Simulation summary

- Si dangling bond (backed by three C) with As in place of the Si near the interface of nitrided SiO2 on the polar faces of 4H-SiC, 0.7 Å into the 4H-SiC from interface 1 (4H-SiC Si face (0001), SiO2 nitrided): HISS (remark: one site in one model; shallow levels aren't counted) equilibrium defect charge at EF − EV = 0, referenced to the 4H-SiC valence band 1 e, stable charge state for EF at the 4H-SiC conduction band minimum 0.00 e